Computed values

With HSEsol, we obtain for KI (Fm-3m) a C33 of 29.6 GPa, a C44 of 3.7 GPa and a C66 of 3.7 GPa. In experiments on KI (Fm-3m), the C44 is 3.69 GPa (fcc, single crystal, 300 K, adiabatic, ultrasonic).

Calculations on BaV2O6·H2O (P212121) with BLYP (remark: it relaxed far from the starting structure) yield a C33 of 18.5 GPa, a C44 of 8.4 GPa and a C66 of 19.6 GPa.

Calculations on CaIrO3 (Cmcm, #63) with DFT-PBE yield a C33 of 327 GPa, a C44 of 56.1 GPa and a C66 of 66.1 GPa.

Calculations on PrRu4P12 (Im-3) with optB88-vdW yield a C33 of 289 GPa, a C44 of 100 GPa and a C66 of 100 GPa.